Simulation summary

Within rev-vdW-DF2//r²SCAN+rVV10, the reaction S(g) → S(surface) on initially unpassivated ruthenium (0001) surface with sulfur adsorbed to an areal density of 11.9 atoms/nm² (0.76 nm² surface cell) (remark: r2SCAN+rVV10 missed its lab check; a rebuilt layer, which a real surface needn't reach) is found to have a mean ΔE_rxn from zero up to this coverage of -4.78 eV.